Computed values

Crystal, Symmetry, System, Theory, Remark, Result
Fe, R-3m, "(0001) surface, 19.3 Å film", AM05, -, density of states within about 0.2 eV of the Fermi energy 1.305 states/eV per atom
AcNa2SbTe4, P2/m, "bismuth substituting for tellurium (next to 2 Ac, 3 Na and 1 Sb), 1 in 16", r²SCAN, -, a-axis lattice constant 7.968 Å; unit cell dimension c 8.003 Å; average bond length at the dopant site (6 nearest neighbors) 3.327 Å
Ag2PdBa, R-3m, "(11-20) surface, 9.3 Å film", HSEsol, doubtful: it includes the strain energy of another functional's geometry, surface energy per unit area 0.79 J/m2
SnSi2Ge3, Cmc2_1, "(110) surface, 7.9 Å film, hydrogen-capped", LDA, -, VBM depth below vacuum 4.56 eV